| crystal | space group | system | method | remark | direct NMP electron capture cross section, 300 K, charge state +1 [cm²] | direct NMP electron capture cross section, 450 K, charge state +1 [cm²] | direct multiphonon electron capture coefficient at room temperature for the defect in charge state +1 [cm³/s] | local Arrhenius activation energy of the electron-capture cross-section σn at about 300 K, trap charge +1 before capture [eV] |
|---|---|---|---|---|---|---|---|---|
| InGaZnO4 | P2/m | Li on Zn's site, with its cations ordered, net spin 2 μB at charge +1 and 1 μB at charge 0 | HSE06 + one-dimensional multiphonon theory | the carrier changes its orbital on the way; from an extrapolated curve; other routes probably dominate; such values missed their lab check badly, and real capture can be far faster | 1.9e-23 | 2.8e-22 | 4.4e-16 | 0.16 |